Relaxed structures from a DFT study of an O vacancy holding one H in amorphous InGaZnO4

They can include metastable forms and reference structures, such as a clean host or a free molecule. Learned potentials proposed many of the starting structures, and made any amorphous part.

A periodic cell (Ga24HIn24O95Zn24, net moment 1 μB), relaxed in r2SCAN:
168
Lattice="12.9229 0 0 0 12.9229 0 0 0 12.9229" pbc="T T T"
O 5.546 0.687 0.011
O 12.098 5.875 0.051
Ga 6.425 4.607 0.201
O 11.277 9.348 0.446
O 1.369 4.232 0.629
In 3.561 0.509 0.655
In 10.64 7.334 0.744
O 8.585 8.426 0.908
Ga 3.265 4.037 1.122
O 7.775 5.527 1.122
O 10.915 0.004 1.171
O 8.042 0.63 1.18
Ga 7.06 7.255 1.175
O 3.421 11.026 1.309
Ga 12.873 0.198 1.419
O 5.234 7.857 1.352
O 6.729 10.855 1.425
O 0.286 11.308 1.379
Zn 6.349 1.393 1.749
O 11.208 3.029 1.691
O 6.253 3.4 1.653
In 9.406 4.362 1.656
Ga 2.08 6.864 1.82
O 1.837 0.645 1.865
In 12.657 4.635 1.984
O 3.492 5.719 2.064
Zn 11.513 10.507 2.053
Ga 5.108 11.25 2.129
Ga 9.347 12.861 2.177
O 4.803 0.097 2.45
O 10.746 5.898 2.401
Zn 1.939 11.571 2.45
O 2.51 8.508 2.577
In 7.934 9.642 2.627
O 3.335 3.194 2.782
O 0.703 6.251 2.837
O 9.567 11.061 2.778
Ga 4.348 8.409 2.858
O 7.346 7.593 3.044
O 12.647 0.629 3.341
Ga 6.862 3.58 3.447
O 5.067 10.001 3.461
In 1.796 2.011 3.569
O 8.732 3.886 3.564
O 0.152 3.37 3.728
O 9.632 0.85 3.751
O 6.469 1.787 3.799
In 11.252 2.151 3.756
Zn 3.944 4.846 3.76
O 12.218 10.15 3.832
Zn 1.298 9.322 3.98
Zn 11.274 6.685 4.064
O 5.885 4.949 4.155
H 12.384 7.911 4.161
Zn 4.867 0.793 4.309
O 1.735 11.225 4.299
Ga 6.413 6.699 4.36
O 4.724 7.449 4.368
O 3.045 1.048 4.842
Zn 8.042 1.237 4.843
Zn 1.027 6.342 4.789
O 7.996 9.84 4.763
Zn 9.331 11.434 4.762
In 12.604 11.994 4.754
Zn 5.875 10.308 5.149
O 2.82 5.485 5.266
O 10.181 7.732 5.431
O 1.742 8.061 5.43
Zn 11.644 9.052 5.362
Zn 9.363 4.012 5.521
O 4.937 12.093 5.529
O 12.251 5.69 5.559
O 11.054 2.851 5.773
Zn 3.521 7.333 5.821
O 8.02 12.471 5.824
O 7.918 2.858 5.886
Zn 12.8 3.851 5.859
O 7.176 7.159 5.946
Ga 8.539 8.417 5.871
O 10.815 11.841 5.962
In 2.761 12.245 5.961
O 1.645 3.056 6.307
O 0.625 12.832 6.443
Ga 2.802 4.412 6.759
Zn 10.952 6.404 6.886
O 5.809 9.781 6.944
O 12.496 9.752 6.902
Zn 6.284 12.283 6.873
Zn 1.327 9.083 7.013
O 2.541 10.541 7.091
O 9.649 5.009 7.191
O 4.475 3.905 7.327
O 6.116 1.264 7.398
Ga 7.631 2.242 7.552
O 4.126 7.676 7.639
In 9.176 12.218 7.611
O 8.541 8.766 7.678
In 0.975 1.615 7.777
In 6.453 8.012 7.84
Zn 4.139 9.886 7.775
In 12.313 11.616 7.806
O 2.885 0.667 7.882
In 10.849 2.538 8.027
O 9.166 1.333 8.071
O 12.72 3.448 8.118
In 4.433 2.006 8.226
O 2.122 5.466 8.156
O 11.33 7.497 8.37
O 7.278 11.819 8.472
O 12.033 0.775 8.604
Zn 5.78 4.633 8.612
O 7.441 3.564 8.817
Ga 8.705 4.991 8.789
O 6.985 6.147 8.806
O 10.478 11.119 8.752
Ga 2.982 6.938 8.873
O 1.52 8.182 8.971
In 10.09 9.098 9.092
Zn 0.74 4.608 9.276
O 0.892 11.644 9.444
Ga 12.697 7.66 9.549
O 10.017 3.624 9.646
O 3.716 10.553 9.611
In 2.884 12.614 9.844
O 4.837 0.616 9.876
O 6.047 8.56 9.857
Zn 1.755 9.936 9.899
Ga 6.548 12.574 9.924
O 4.647 3.433 9.963
O 1.466 1.434 10.164
O 9.219 5.972 10.306
O 12.83 6.033 10.418
O 3.863 6.451 10.417
O 11.94 9.035 10.471
In 12.662 0.264 10.572
In 7.534 7.228 10.656
Ga 5.179 9.932 10.671
O 7.375 1.043 10.765
O 8.955 8.722 10.773
In 8.69 2.597 10.95
O 1.924 4.46 10.941
Ga 3.752 4.676 10.942
In 10.911 5.027 11.13
O 6.194 11.325 11.22
In 5.529 2.05 11.401
O 10.413 1.256 11.522
O 12.346 3.504 11.559
O 11.768 11.675 11.635
O 6.936 3.576 11.724
O 1.312 9.759 11.835
In 1.377 2.62 11.947
O 2.809 12.261 11.927
O 4.094 9.27 12.016
Ga 12.42 9.982 12
Ga 0.888 5.641 12.15
O 6.395 6.703 12.302
Zn 9.103 9.654 12.377
O 8.879 11.487 12.396
Ga 10.299 12.537 12.356
O 9.766 3.726 12.542
In 4.267 7.22 12.475
Ga 2.817 10.508 12.564
O 3.346 2.479 12.738
Ga 11.289 2.471 12.717
O 4.471 4.878 12.676
O 12.868 1.254 12.775
O 2.084 6.907 12.866
Zn 7.092 12.196 12.855

A periodic cell (Ga24HIn24O95Zn24, net moment 1 μB), relaxed in HSE06:
168
Lattice="12.9229 0 0 0 12.9229 0 0 0 12.9229" pbc="T T T"
O 12.129 5.869 0.057
Ga 6.406 4.557 0.238
O 11.324 9.324 0.463
In 3.558 0.52 0.644
O 1.361 4.232 0.639
In 10.639 7.333 0.679
O 8.547 8.457 0.895
Ga 3.247 4.03 1.134
O 7.724 5.526 1.123
Ga 7.042 7.267 1.149
O 8.026 0.594 1.194
O 10.911 12.918 1.175
O 5.206 7.843 1.346
O 3.412 11.021 1.305
Ga 12.867 0.199 1.424
O 6.709 10.843 1.435
O 0.284 11.319 1.385
O 11.198 3.056 1.705
O 6.257 3.372 1.68
In 9.398 4.421 1.666
Zn 6.347 1.378 1.757
Ga 2.08 6.853 1.819
O 1.837 0.647 1.858
In 12.652 4.645 1.979
O 3.478 5.701 2.071
Zn 11.523 10.494 2.055
Ga 5.089 11.241 2.128
Ga 9.35 12.856 2.18
O 4.794 0.092 2.433
O 10.748 5.933 2.381
Zn 1.935 11.583 2.448
O 2.505 8.491 2.58
In 7.932 9.64 2.616
O 3.328 3.189 2.791
O 0.706 6.24 2.837
O 9.555 11.06 2.776
Ga 4.341 8.399 2.856
O 7.323 7.604 3.023
O 12.644 0.621 3.344
Ga 6.869 3.568 3.468
O 5.037 9.999 3.46
In 1.798 2.005 3.55
O 8.73 3.907 3.555
O 9.638 0.872 3.73
In 11.263 2.149 3.746
O 0.16 3.351 3.708
O 6.467 1.778 3.814
Zn 3.946 4.842 3.768
O 12.213 10.16 3.84
Zn 1.299 9.315 3.983
Zn 11.289 6.7 4.052
O 5.892 4.946 4.155
H 12.426 7.92 4.173
Zn 4.851 0.787 4.298
Ga 6.414 6.699 4.343
O 1.728 11.226 4.3
O 4.725 7.441 4.362
O 8.001 9.832 4.743
O 3.021 1.036 4.833
Zn 8.056 1.238 4.837
Zn 1.031 6.355 4.792
Zn 9.333 11.42 4.758
In 12.61 11.993 4.756
Zn 5.849 10.306 5.145
O 2.82 5.476 5.281
O 10.19 7.742 5.418
O 1.756 8.065 5.441
Zn 11.646 9.069 5.375
Zn 9.377 3.995 5.535
O 4.932 12.098 5.534
O 12.253 5.688 5.554
O 11.062 2.842 5.762
Zn 12.793 3.842 5.835
Zn 3.529 7.32 5.824
Ga 8.541 8.414 5.848
O 8.036 12.471 5.82
O 7.916 2.861 5.876
O 7.18 7.164 5.927
O 10.822 11.837 5.949
In 2.756 12.242 5.955
O 1.627 3.061 6.331
O 0.622 12.829 6.449
Ga 2.788 4.41 6.774
Zn 10.952 6.41 6.881
O 5.805 9.762 6.932
O 12.522 9.777 6.897
Zn 6.298 12.316 6.858
Zn 1.346 9.098 7.014
O 2.568 10.551 7.082
O 9.663 5.007 7.205
O 6.12 1.286 7.406
O 4.451 3.898 7.356
Ga 7.64 2.253 7.545
In 9.183 12.228 7.599
O 4.115 7.668 7.651
O 8.553 8.76 7.653
In 0.971 1.607 7.772
In 6.477 8.021 7.828
Zn 4.145 9.865 7.788
In 12.316 11.62 7.806
O 2.879 0.691 7.903
O 9.184 1.341 8.025
In 10.86 2.528 8.065
In 4.44 2.006 8.238
O 12.72 3.414 8.151
O 2.114 5.463 8.169
O 11.34 7.521 8.358
O 7.293 11.84 8.458
O 12.047 0.76 8.629
Zn 5.784 4.639 8.602
O 10.476 11.11 8.715
O 7.44 3.582 8.792
Ga 8.714 4.985 8.794
O 6.989 6.161 8.797
Ga 2.977 6.93 8.883
O 1.518 8.178 8.985
In 10.088 9.099 9.073
Zn 0.734 4.606 9.288
O 0.909 11.643 9.436
Ga 12.691 7.661 9.555
O 3.723 10.562 9.614
O 10.004 3.607 9.67
O 6.054 8.574 9.832
In 2.898 12.616 9.847
O 4.848 0.606 9.866
Zn 1.765 9.933 9.908
Ga 6.567 12.572 9.918
O 4.652 3.422 9.985
O 1.471 1.419 10.204
O 9.223 5.964 10.304
O 12.818 6.033 10.419
O 3.856 6.43 10.424
O 11.939 9.037 10.473
In 12.707 0.233 10.576
In 7.533 7.225 10.635
O 7.384 1.067 10.721
O 8.942 8.722 10.732
Ga 5.187 9.933 10.664
In 8.7 2.603 11
O 1.924 4.454 10.958
Ga 3.754 4.66 10.966
In 10.904 5.03 11.153
O 6.213 11.322 11.206
In 5.556 2.034 11.377
O 10.372 1.277 11.582
O 12.332 3.506 11.571
O 11.773 11.683 11.632
O 6.942 3.557 11.75
O 1.313 9.781 11.838
O 2.832 12.262 11.923
In 1.356 2.624 11.964
O 4.097 9.273 12.002
Ga 12.417 9.978 12.003
Ga 0.896 5.638 12.155
O 6.394 6.767 12.277
Zn 9.018 9.653 12.337
O 8.886 11.491 12.377
Ga 10.305 12.538 12.362
In 4.275 7.227 12.459
O 9.766 3.758 12.569
Ga 2.827 10.511 12.558
Ga 11.282 2.484 12.741
O 4.49 4.869 12.692
O 12.853 1.264 12.792
O 3.31 2.486 12.761
O 5.535 0.702 12.92
O 2.103 6.894 12.867
Zn 7.09 12.178 12.868
